r2SCAN run on YIrO5 [C2/c], (110) face, O-terminated, with O and O beneath and, on the other side, O-terminated, with O and Y beneath finished: average surface energy = 0.97 J/m², mean direction-averaged surface stress (tensile positive) = 0.1 N/m